Calculated properties

formula, symmetry, system, method, CBM depth below vacuum [eV]
tetragonal CdZnS₂, I4̄2d, "(102) surface plane, S-terminated, with Cd₂Zn₂S₂ beneath, from the bulk band edges", HSE06, 4.12
Y3GaS6, Cmc21, "(110) surface, ending in S over Y, S and S, from the bulk band edges", HSE06, 3.35
orthorhombic CsOH·2H₂O, Pca2₁, "(110) surface plane, terminated by 2 H (out of OH₂), with O₂H₂ (out of O₂H₄), a half layer of H, 2 H (out of O₂H₄), O (out of OH₂) and OH beneath, from the bulk band edges", HSE06, 0.35
trigonal WSeS, P3̄m1, "(0001) surface plane, S-terminated, with W, S and Se beneath, from the bulk band edges", HSE06, 4.18